* the aqueous cleavage of the Si-O bond of Si(OSiH3)3-OSiH3 (a cluster model of SiO2) by water (helped by H3PO4), 3 further explicit waters, etchant at 1 mol/L, direct path with no adduct: ωB97M-V/C-PCM//B3LYP-D4 (remark: this method missed its lab check; the change with temperature is unreliable) log10 k (Eyring, per bond, k in s⁻¹, 80 °C, 1 M etchant) -4.9, log10 k (Eyring, per bond, k in s⁻¹, 160 °C, 1 M etchant) -3.9
* loss of one Cl atom from adsorbed Ta(CH$_{3}$)$_{3}$Cl$_{2}$ to the surface, forming Ta(CH$_{3}$)$_{3}$Cl* and Cl*, on Al-terminated Al$_{3}$Ta(110): RPBE//rev-vdW-DF2 (remark: this method puts whole depositions too far uphill; an adsorbed state has a lower form, perhaps behind a barrier) reaction energy relative to isolated adsorbed species, without coadsorbate interactions -1.04 eV
* gas-phase ion-pair formation e⁻ + RhMe(CO) → RhMe⁻ + CO⁺ + e⁻: r2SCAN-D4//ωB97X-D3(BJ) (remark: not checked against measurements) thermodynamic threshold energy at 0 K 15.36 eV
* Σ9 (114)[1-10] symmetric tilt grain boundary in diamond-cubic Ge: DFT-r2SCAN (remark: not checked against measurements; a lower structure may exist; may depend on the cell's size; the boundary is a wide layer) W$_{sep}$ 2.03 J/m2
* Al$_{7}$BN$_{8}$ (Cm), Y$_\text{Al}$ defect, ordered-alloy cell, site 4b, N coordination number 4, mean interatomic distance to these N atoms 1.90 Å: DFT-r2SCAN shortest Y–N bond length, q = -1 2.18 Å, off-center distance of the Y dopant, charge state -1 0.12 Å, shortest Y–N bond length, q = -2 2.18 Å, off-center distance of the Y dopant, charge state -2 0.12 Å
* (001)-oriented polar orthorhombic Hf$_{0.5}$Zr$_{0.5}$O$_{2}$ (space group Pca2_1) between short-circuited (110)-oriented molybdenum electrodes, 8 cation planes thick, ordered alloy, bcc Mo strained to fit the film, abrupt single-domain model, polarization counted from cubic fluorite, polarized from bottom to top, with one O vacancy between cation planes 4 and 5 from the bottom, on a site that is fourfold in the bulk, one per 79 Å², neutral cell, planes counted from the interface that the polarization points away from: r2SCAN+rVV10 (remark: not checked against measurements) cation ⟨q$_{Bader}$⟩ in cation layer 1 2.45 e, cation ⟨q$_{Bader}$⟩ in cation layer 2 2.67 e, cation ⟨q$_{Bader}$⟩ in cation layer 3 2.67 e, cation ⟨q$_{Bader}$⟩ in cation layer 4 2.54 e, cation ⟨q$_{Bader}$⟩ in cation layer 5 2.59 e, cation ⟨q$_{Bader}$⟩ in cation layer 6 2.67 e
* gas-phase reaction [GaCl2(OiPr)]2 → 2 GaCl2(OiPr): a collision-limit estimate on r2SCAN-D4//PBE0-D3(BJ) (remark: not checked against measurements) log₁₀ of the upper-bound high-pressure-limit rate coefficient in s⁻¹ at 200 °C -4.6, log₁₀ of the upper-bound high-pressure-limit rate coefficient in s⁻¹ at 300 °C -0.1, log₁₀ of the upper-bound high-pressure-limit rate coefficient in s⁻¹ at 400 °C 3.1
* Cl-covered Si0.5Ge0.5(001)-2×1, strained to the lattice of Si (−2.0%), reaction GeH4(g) + Cl* → H* + GeH3Cl(g) (exchange with a surface group; the two bonds swap partners) at a surface Si atom, 2.36 nm² cell: ωB97M-V//r2SCAN+rVV10 (remark: not checked against measurements; one random arrangement of the alloy) transition-state energy relative to the adsorbed state 1.58 eV, E$_{TS}$ − E(separated reactants) 1.44 eV, reverse activation energy from the adsorbed products 1.42 eV, effective energy barrier including the desorption step (largest climb from any state to any later state) 1.58 eV
* the gas-phase dissociative ionization e⁻ + Ni(PF3) → Ni + PF3⁺ + 2 e⁻: r2SCAN-D4//ωB97X-D3(BJ) (remark: not checked against measurements; the double hybrid and the other functionals disagree; an electronic state is unsure) thermodynamic threshold energy at 0 K 12.66 eV
* unsupported ultrathin film of rutile-phase GeO$_{2}$ (P42/mnm) consisting of 6 cation planes parallel to (101), uncapped, biaxial strain: -2%: r2SCAN+rVV10 (remark: not checked against measurements) surface energy per unit area (mean of both faces, relative to the equally strained crystal) 2.0 J/m2, energy relative to the bulk rutile (P42/mnm) phase without strain 494.6 meV per cation, energy of the equally strained crystal that it was cut from relative to the bulk rutile (P42/mnm) phase without strain 33.8 meV per cation, unsigned vacuum potential jump ΔV$_{vac}$ between opposite faces 0.00 eV
* Nb$_{2}$N (niobium subnitride) (P$\bar{3}$1m), Co$_\text{Nb}$ defect: DFT-r2SCAN (remark: not checked against measurements) E$_{sol}$(Co), μ_Co = E$_{bulk}$(Co), μ_Nb = E$_{bulk}$(Nb) 2.40 eV
* amorphous indium gallium zinc oxide with an atomic ratio of In:Ga:Zn = 1:1:2, O atom (bonded to 1 In, 1 Ga and 2 Zn; 2.57 Å from the defect) at an O vacancy holding one H (charge -1; as H on metal; the missing O was bonded to 1 In, 1 Ga and 2 Zn; nearest metals Zn at 1.9 Å, Zn at 1.9 Å, In at 2.5 Å, Ga at 2.9 Å and In at 3.4 Å): LAK on r2SCAN geometries (remark: such values missed their lab check; a learned potential made the glass; it may ionize in a larger cell; metals trap two of the electrons, and in HSE06 such forms are almost never as stable as charge +1; includes a lasting rearrangement of the glass) ¹⁷O NMR quadrupolar coupling parameter C_Q 2.28 MHz
* amorphous InGaZnO$_{4}$ generated with a cooling rate of 3 K/ps, O atom (bonded to 1 In and 2 Ga; 2.71 Å from the defect) at interstitial H (charge -1; as H on metal; nearest metals In at 1.8 Å, Ga at 2.1 Å, Ga at 2.6 Å, Ga at 2.8 Å and Ga at 2.8 Å): DFT-r2SCAN (remark: such values missed their lab check; a learned potential made the glass; usually not the lowest form at this charge; includes a lasting rearrangement of the glass) ¹⁷O NMR quadrupolar coupling parameter C_Q 5.32 MHz, quadrupolar asymmetry parameter η$_{Q}$ 0.35
* amorphous indium gallium zinc oxide with an atomic ratio of In:Ga:Zn = 1:1:4, O atom (bonded to 1 Ga and 3 Zn; 2.81 Å from the defect) at interstitial H (charge -1; as H on metal; nearest metals Zn at 1.7 Å, Zn at 1.8 Å, Zn at 2.2 Å, Zn at 2.7 Å and Zn at 2.9 Å): DFT-r2SCAN (remark: such values missed their lab check; a learned potential made the glass; usually not the lowest form at this charge) ¹⁷O NMR quadrupolar coupling parameter C_Q -1.36 MHz, quadrupolar asymmetry parameter η$_{Q}$ 0.55
* W (110), bare, reaction HfCp(NMe2)3 → C11H22HfN3* + H* (by C-H scission; HfCp(NMe2)3 = (cyclopentadienyl)tris(dimethylamido)hafnium) at a full inhibitor layer of methanesulfonic acid (bound by MeSO3H → CH3SO3* + ½ H2; 6.1 per nm²), 1.48 nm² periodic slab model: r2SCAN+rVV10 (remark: an inhibitor lifts off the surface, over an unknown barrier; an unconfirmed saddle; includes a rearrangement of the surface; the inhibitors move aside, over an unknown barrier) d(C–H) of the reacting pair at the TS 1.73 Å, d(H–W) of the reacting pair at the TS 3.31 Å, d(C–W) of the reacting pair at the TS 3.62 Å
* gaseous In(Me)3, from the crystal with space group P42/n, 8 formula units per primitive cell: rev-vdW-DF2 dipole moment 0.01 D, mean In–C bond distance 2.184 Å
* Mo$_{2}$N(001) slab (β phase, Mo/N termination) with CH$_{3}$C(CH$_{2}$)(CH$_{3}$)N adsorbed: rev-vdW-DF2 nearest-neighbour C_ads–Mo_surf distance 2.22 Å, nearest-neighbour N_ads–Mo_surf distance 2.22 Å, longest C-C bond length in the adsorbate 1.54 Å, C–N bond length in the adsorbate 1.52 Å
* monoclinic P21/c ZrO$_{2}$ with 12.5% cation-site Gd doping and 3.12% of O sites vacant for charge compensation, stress-free, Zr$_{28}$Gd$_{4}$O$_{62}$ SQS supercell, one configuration: DFT (LDA) (remark: not checked against measurements; a more distorted form of the stress-free polar phase is lower) relative energy (polar Pca2_1 phase = 0) -27.0 meV per formula unit
* InAs (F-43m) with Si on 1.56% of the As sites (2.8×10²⁰ cm⁻³), periodic array of neutral dopants, at the undoped r2SCAN+rVV10 lattice, no spin-orbit coupling: LAK on r2SCAN geometries (remark: not checked against measurements) doped-to-undoped band velocity ratio at the Fermi surface, corrected for supercell band folding 0.96, spectral weight retained by the unfolded band at E$_{F}$ 89 %, relative Si weight in the band's Fermi-surface states 3.8 %, projected weight of the undoped band on the atom to be replaced, at the Fermi surface 1.1 %
* amorphous Al$_{2}$O$_{3}$ bearing 7.2 fluorine atoms per square nanometer, O atom (bonded to C) of intact adsorbed CO, adsorbed at an areal density of 0.90/nm²: r2SCAN ΔSCF on r2SCAN+rVV10 geometries (remark: not checked against measurements; one small patch, and a learned potential made the glass; the surface is metastable, as it has a lower form; less sure, as electrons probably drifted into a level that the hole pulls down) O 1s core-level shift with respect to C-bound O in gaseous CO 0.14 eV, O 1s BE shift due to final-state effects, referenced to O bound to C in CO vapor -2.15 eV
* bixbyite diindium trioxide, C$_\text{i}$ defect: DFT-HSE06 (remark: this charge state isn't settled) shortest C–O bond length, q = +4 1.27 Å, shortest C–O bond length, q = +2 1.29 Å
* NH$_{3}$ coadsorbed with EtCp on Ru(0001) (EtCp preadsorbed at 1.3 nm⁻²), periodic surface cell of 1.59 square nanometres: rev-vdW-DF2 nearest-neighbour N_ads–Ru_surf distance 2.20 Å, N–H bond length in the adsorbate 1.02 Å
* wet-etch step in which aqueous F⁻ breaks the Si-Ge bond of the SiGe cluster model SiH$_{2}$(OH)-GeH$_{3}$, explicit solvation by 3 further H2O, 1 mol dm⁻³ etchant, by an associative mechanism: LC-ωPBE-D3(BJ)/SMD//B3LYP-D4 (remark: this method missed its lab check) ΔG(separated reactants → reactant complex) at 25 °C 25.0 kJ mol⁻¹, G$_{rel}$ of the 1st intermediate (adduct, T = 25 °C, referenced to separated reactants) 36.4 kJ mol⁻¹, ΔG‡(TS2) with respect to the separated reactants for Si–Ge bond scission at 25 °C 59.1 kJ mol⁻¹, relative Gibbs energy ΔG of INT2 (bond cleaved, incoming group bound to the central atom, 25 °C, separated reactants as zero) 49.7 kJ mol⁻¹, ΔG‡ for H transfer via TS3 measured from the separated reactants at 25 °C 46.4 kJ mol⁻¹, Gibbs energy ΔG of the post-reactive complex relative to the reactants at infinite separation (25 °C) -39.4 kJ mol⁻¹
* gaseous HNC⁺, doublet, cation of: hydrogen isocyanide: ωB97X-D3(BJ) nitrogen–carbon distance 1.131 Å, nitrogen–hydrogen distance 1.021 Å, ∠C–N–H 180 deg
* t-phase Hf$_{0.5}$Zr$_{0.5}$O$_{2}$ (P42/nmc) with 3.12% Zn (cation-site basis) and 1.56% compensating O vacancies (O-site basis), epitaxially strained to the (001) plane of the polar phase at +2% biaxial strain, in its own lowest-energy orientation, single Zr$_{16}$Hf$_{15}$ZnO$_{63}$ SQS: r2SCAN+rVV10 (remark: the tetragonal cell is distorted, and is tetragonal only on average) average Z*$_{Born}$(Zn) 2.24 e, average Z*$_{Born}$(Hf) 5.23 e, average Z*$_{Born}$(Zr) 5.32 e, average Z*$_{Born}$(O) -2.63 e
* adsorbed Al(CH$_{3}$CH(CH$_{2}$)CH$_{3}$)2[MeC(NMe)2] on the aluminum/nickel-terminated (110) surface of NiAl, Me-amd: N,N'-dimethylacetamidinate: rev-vdW-DF2 Al–N bond length in the adsorbate 2.14 Å
* AlH3(N(CH3)3) adsorbed on Al-terminated RuAl(100) precovered with 1.9 tmm per nm², 1.07 nm² cell, tmm: trimethylenemethane: rev-vdW-DF2 (remark: this method missed its lab check on clean surfaces) adsorption energy (negative values indicate binding) -2.14 eV, change in adsorption energy relative to the clean surface (positive = weaker binding) -0.03 eV
* R3m-phase InGaZnO$_{4}$ doped on the O site at F/(F + O) = 2.78 at.% (1.4×10²¹ F atoms/cm³), crystal with Ga and Zn in separate layers, periodic array of neutral dopants, site beside 1 Ga and 3 Zn, at the undoped r2SCAN lattice, site symmetry m, no spin-orbit coupling: HSE06 on r2SCAN geometries (remark: not checked against measurements; another form is close in energy, and other methods may prefer it) doped-to-undoped band velocity ratio at the Fermi surface, corrected for supercell band folding 1.02, spectral weight retained by the unfolded band at E$_{F}$ 99 %, relative F weight in the band's Fermi-surface states 0.6 %, projected weight of the undoped band on the atom to be replaced, at the Fermi surface 1.2 %
* AlAs (aluminium arsenide), Ti$_\text{i}$ defect: r2SCAN with HSE06 band edges (remark: a lower state may be missing; a further charge may be stable) most positive stable charge 2 e, minimum stable charge q$_{min}$ 0.00 e
* an O vacancy near the interface of amorphous Al2O3 on amorphous InGaZnO4, 2.4 Å into the amorphous InGaZnO4 from interface 1, total charge +1, reaction: H in the O vacancy → the vacancy + H on a nearby anion: r2SCAN + transition-state theory with a kT/h prefactor (remark: one path at one site in one model; the reactants have a lower arrangement; not checked against measurements) common logarithm of the forward rate coefficient in s⁻¹, with zero-point correction, at 125 °C -1.3, common logarithm of the forward rate coefficient in s⁻¹, with zero-point correction, at 400 °C 4.7
* bare (0001)-oriented cobalt surface, Mg atom (in C5H5Mg; bonded to 5 C, and to 3 Co of the surface) of reacted MgCp2 (split into C5H5Mg (on Co) and C5H5 (on Co)), adsorbed at an areal density of 1.19/nm²: PBEsol ΔSCF on r2SCAN+rVV10 geometries (remark: not checked against measurements; other products may be lower) core-level Mg 2p3/2 binding-energy shift (relative to Mg bonded to 10 C in gaseous MgCp2, after adding the adsorbate-free surface's work function) -1.63 eV
* NiCl2(10-14), reaction NiBr2* → Ni vacancy + NiBr2(g) at a top Ni atom (originally bonded to 5 Cl), 1.44 nm² cell: rev-vdW-DF2//r2SCAN+rVV10 (remark: not checked against measurements) desorption energy of the etching product 2.75 eV